r2SCAN+rVV10 on rev-vdW-DF2 geometries predicts that an ordered monolayer of the phosphonic acid C4H11O3P (R-PO(OH)2 → RPO3H* + ½ H2, R = butyl) on bare Pt(111) substrate (remark: not checked against measurements; a small difference, which magnifies errors; at one density or more, includes a rearrangement of the surface) has a ΔE_rxn per additional molecule for a coverage change from 4.28 to 5.00 nm⁻² (exothermic if negative) of -1.6 eV. rev-vdW-DF2 predicts that an ordered monolayer of the phosphonic acid C12H27O3P (R-PO(OH)2 → RPO3* + H2, R = dodecyl) on bare Al(111) substrate (remark: not checked against measurements; a thicker slab binds a little more weakly; a small difference, which magnifies errors) has a ΔE_rxn per additional molecule for a coverage change from 3.63 to 4.15 nm⁻² (exothermic if negative) of -4.3 eV. r2SCAN+rVV10 on rev-vdW-DF2 geometries predicts that an ordered monolayer of the alcohol C10H5F17O (R-OH → RO* + ½ H2, R = 1H,1H,2H,2H-perfluorodecyl) on bare W(110) substrate (remark: not checked against measurements; a small difference, which magnifies errors) has a ΔE_rxn per additional molecule for a coverage change from 2.36 to 2.83 nm⁻² (exothermic if negative) of -2.6 eV and a ΔE_rxn per additional molecule for a coverage change from 2.83 to 3.54 nm⁻² (exothermic if negative) of -2.4 eV. rev-vdW-DF2 gives an ordered monolayer of the aminosilane C14H16F17NSi (O-H* + R-SiMe2(NMe2) → O-SiMe2R* + HNMe2, R = 1H,1H,2H,2H-perfluorodecyl) on hydroxylated rutile SnO2(110), with 4.7 terminal OH and 4.7 bridging OH per nm² (remark: not checked against measurements; sensitive to the slab's thickness; a small difference, which magnifies errors) a ΔE_rxn per additional molecule for a coverage change from 2.33 to 3.11 nm⁻² (exothermic if negative) of 0.6 eV. rev-vdW-DF2 gives an ordered monolayer of the phosphonic acid C10H6F17O3P (R-PO(OH)2 → RPO3H* + H*, R = 1H,1H,2H,2H-perfluorodecyl, H* on a surface anion) on adsorbate-free AlN(10-10) (remark: not checked against measurements; a small difference, which magnifies errors; at one density or more, protons moved, so the layer isn't quite the equation's product) a ΔE_rxn per additional molecule for a coverage change from 2.16 to 2.59 nm⁻² (exothermic if negative) of -6.1 eV and a ΔE_rxn per additional molecule for a coverage change from 2.59 to 3.24 nm⁻² (exothermic if negative) of -8.3 eV. BEEF-vdW on rev-vdW-DF2 geometries predicts that an ordered monolayer of the carboxylic acid C12H25NO2 (R-COOH → RCOO* + ½ H2, R = 11-aminoundecyl) on bare Ru(0001) substrate (remark: not checked against measurements; a small difference, which magnifies errors) has a ΔE_rxn per additional molecule for a coverage change from 3.97 to 4.54 nm⁻² (exothermic if negative) of -0.8 eV and a ΔE_rxn per additional molecule for a coverage change from 4.54 to 5.29 nm⁻² (exothermic if negative) of -2.9 eV. rev-vdW-DF2 predicts that an ordered monolayer of the carboxylic acid C5H10O2 (R-COOH → RCOO* + ½ H2, R = butyl) on bare Nb(110) substrate (remark: not checked against measurements; a small difference, which magnifies errors; at one density or more, a carboxylate has bent over, and binds through its carbon too) has a ΔE_rxn per additional molecule for a coverage change from 3.72 to 4.34 nm⁻² (exothermic if negative) of -2.9 eV and a ΔE_rxn per additional molecule for a coverage change from 4.34 to 5.21 nm⁻² (exothermic if negative) of -2.6 eV. optB88-vdW on rev-vdW-DF2 geometries gives an ordered monolayer of the thiol C6HF5S (R-SH → RS* + H*, R = pentafluorophenyl, H* on a surface anion) on adsorbate-free GaN(10-10) (remark: not checked against measurements; a small difference, which magnifies errors) a ΔE_rxn per additional molecule for a coverage change from 2.43 to 3.04 nm⁻² (exothermic if negative) of -3.5 eV and a ΔE_rxn per additional molecule for a coverage change from 3.04 to 4.06 nm⁻² (exothermic if negative) of -2.5 eV. rev-vdW-DF2 gives an ordered monolayer of the carboxylic acid C13H26O2 (R-COOH → RCOO* + ½ H2, R = dodecyl) on adsorbate-free NiAl(110) (remark: not checked against measurements; a small difference, which magnifies errors) a ΔE_rxn per additional molecule for a coverage change from 3.46 to 4.33 nm⁻² (exothermic if negative) of -2.7 eV. rev-vdW-DF2 predicts that an ordered monolayer of the thiol C12H26S (R-SH → RS* + H*, R = dodecyl, H* on a surface anion) on bare β-Ga2O3(010) (remark: not checked against measurements; the uncoated surface has a lower, rebuilt form; a small difference, which magnifies errors) has a ΔE_rxn per additional molecule for a coverage change from 1.46 to 2.91 nm⁻² (exothermic if negative) of -2.7 eV. optB88-vdW on rev-vdW-DF2 geometries predicts that an ordered monolayer of the phosphonic acid C2H7O3P (R-PO(OH)2 → RPO3H* + ½ H2, R = ethyl) on bare Au(111) substrate (remark: not checked against measurements; without the herringbone reconstruction; a small difference, which magnifies errors) has a ΔE_rxn per additional molecule for a coverage change from 3.43 to 3.92 nm⁻² (exothermic if negative) of -0.7 eV and a ΔE_rxn per additional molecule for a coverage change from 3.92 to 4.58 nm⁻² (exothermic if negative) of -1.0 eV. r2SCAN+rVV10 on rev-vdW-DF2 geometries predicts that an ordered monolayer of the carboxylic acid C8H8O2 (R-COOH → RCOO* + H*, R = benzyl, H* on a surface anion) on clean (-111) surface of monoclinic ZrO2 (remark: not checked against measurements; a small difference, which magnifies errors) has a ΔE_rxn per additional molecule for a coverage change from 2.25 to 4.51 nm⁻² (exothermic if negative) of -1.6 eV. r2SCAN+rVV10 on rev-vdW-DF2 geometries predicts that an ordered monolayer of the sulfonic acid C6H6O3S (R-SO3H → RSO3* + H*, R = phenyl, H* on a surface anion) on bare rutile GeO2(110) (remark: not checked against measurements; sensitive to the slab's thickness; a small difference, which magnifies errors; at one density or more, not every molecule is bonded to the surface; at one density or more, protons moved, so the layer isn't quite the equation's product) has a ΔE_rxn per additional molecule for a coverage change from 3.74 to 4.20 nm⁻² (exothermic if negative) of 0.8 eV. rev-vdW-DF2 gives an ordered monolayer of the sulfonic acid C12H26O3S (R-SO3H → RSO3* + ½ H2, R = dodecyl) on bare Cu(100) substrate (remark: not checked against measurements; a small difference, which magnifies errors) a ΔE_rxn per additional molecule for a coverage change from 4.51 to 5.26 nm⁻² (exothermic if negative) of -1.5 eV. optB88-vdW on rev-vdW-DF2 geometries gives an ordered monolayer of the phosphonic acid C12H27O3P (R-PO(OH)2 → RPO3H* + ½ H2, R = dodecyl) on bare ZrN(100) (remark: not checked against measurements; a small difference, which magnifies errors) a ΔE_rxn per additional molecule for a coverage change from 3.18 to 3.82 nm⁻² (exothermic if negative) of -5.7 eV and a ΔE_rxn per additional molecule for a coverage change from 3.82 to 4.77 nm⁻² (exothermic if negative) of -5.3 eV. BEEF-vdW on rev-vdW-DF2 geometries gives an ordered monolayer of the phosphonic acid C11H23O3P (R-PO(OH)2 → RPO3H* + H*, R = undec-10-enyl, H* on a surface anion) on clean (001) surface of monoclinic HfO2 (remark: not checked against measurements; the surface may rebuild to a lower form; a small difference, which magnifies errors; at one density or more, includes a rearrangement of the surface; at one density or more, protons moved, so the layer isn't quite the equation's product) a ΔE_rxn per additional molecule for a coverage change from 2.53 to 3.79 nm⁻² (exothermic if negative) of -2.7 eV. rev-vdW-DF2 gives an ordered monolayer of the phosphonic acid C12H24F3O3P (R-PO(OH)2 → RPO3H* + H*, R = 12,12,12-trifluorododecyl, H* on a surface anion) on uncovered (110) surface of TiO2 with the rutile structure (remark: not checked against measurements; sensitive to the slab's thickness; a small difference, which magnifies errors; at one density or more, protons moved, so the layer isn't quite the equation's product) a ΔE_rxn per additional molecule for a coverage change from 2.61 to 3.49 nm⁻² (exothermic if negative) of -2.5 eV. optB88-vdW on rev-vdW-DF2 geometries gives an ordered monolayer of the phosphonic acid C4H11O3P (R-PO(OH)2 → RPO3H* + ½ H2, R = butyl) on bare Re(0001) substrate (remark: not checked against measurements; a small difference, which magnifies errors) a ΔE_rxn per additional molecule for a coverage change from 3.81 to 4.36 nm⁻² (exothermic if negative) of -2.9 eV and a ΔE_rxn per additional molecule for a coverage change from 4.36 to 5.08 nm⁻² (exothermic if negative) of -3.2 eV. rev-vdW-DF2 gives an ordered monolayer of the phosphonic acid C12H27O3P (R-PO(OH)2 → RPO3H* + H*, R = dodecyl, H* on a surface anion) on adsorbate-free MgO(100) (remark: not checked against measurements; a small difference, which magnifies errors) a ΔE_rxn per additional molecule for a coverage change from 3.25 to 3.79 nm⁻² (exothermic if negative) of -3.4 eV. rev-vdW-DF2 gives an ordered monolayer of the phosphonic acid C4H11O3P (R-PO(OH)2 → RPO3H* + H*, R = butyl, H* on a surface anion) on bare (1-102)-oriented α-Al2O3 substrate (remark: not checked against measurements; a small difference, which magnifies errors; at one density or more, protons moved, so the layer isn't quite the equation's product) a ΔE_rxn per additional molecule for a coverage change from 2.74 to 4.11 nm⁻² (exothermic if negative) of -4.1 eV. optB88-vdW on rev-vdW-DF2 geometries gives an ordered monolayer of the phosphonic acid C12H11O3P (R-PO(OH)2 → RPO3H* + ½ H2, R = biphenyl-4-yl) on bare RuAl(110) (remark: not checked against measurements; r2SCAN+rVV10's magnetism here may be an artefact; a small difference, which magnifies errors) a ΔE_rxn per additional molecule for a coverage change from 3.19 to 3.99 nm⁻² (exothermic if negative) of -2.6 eV. r2SCAN+rVV10 on rev-vdW-DF2 geometries predicts that an ordered monolayer of the sulfonic acid C18H38O3S (R-SO3H → RSO3* + ½ H2, R = octadecyl) on bare Ir(111) substrate (remark: not checked against measurements; a thicker slab probably binds a little more strongly; a small difference, which magnifies errors) has a ΔE_rxn per additional molecule for a coverage change from 3.93 to 4.49 nm⁻² (exothermic if negative) of -3.3 eV and a ΔE_rxn per additional molecule for a coverage change from 4.49 to 5.24 nm⁻² (exothermic if negative) of -0.5 eV. r2SCAN+rVV10 on rev-vdW-DF2 geometries gives an ordered monolayer of the phosphonic acid C18H39O3P (R-PO(OH)2 → RPO3H* + H*, R = octadecyl, H* on a surface anion) on adsorbate-free RuO2(110) (remark: not checked against measurements; r2SCAN+rVV10's magnetism here may be an artefact; a small difference, which magnifies errors; at one density or more, not every molecule is bonded to the surface; at one density or more, protons moved, so the layer isn't quite the equation's product; at one density or more, without spin, though the layer may be magnetic; at one density or more, a proton has passed between the heads, so the equation gives their average form) a ΔE_rxn per additional molecule for a coverage change from 3.40 to 5.10 nm⁻² (exothermic if negative) of -2.4 eV. r2SCAN+rVV10 on rev-vdW-DF2 geometries gives an ordered monolayer of the thiol C12H26S (R-SH → RS* + ½ H2, R = dodecyl) on bare Pd(111) substrate (remark: not checked against measurements; r2SCAN+rVV10's magnetism here may be an artefact; a small difference, which magnifies errors) a ΔE_rxn per additional molecule for a coverage change from 3.81 to 4.36 nm⁻² (exothermic if negative) of -2.0 eV and a ΔE_rxn per additional molecule for a coverage change from 4.36 to 5.09 nm⁻² (exothermic if negative) of -1.0 eV.